We ran HSE06 hybrid DFT on RaSnO3 [Pm-3m] and found that its cell volume per atom is 14.5 Å³ per atom.

We ran r2SCAN meta-GGA on TiSn(10-10) [#194] and found that its surface energy σ is 0.98 J m-2.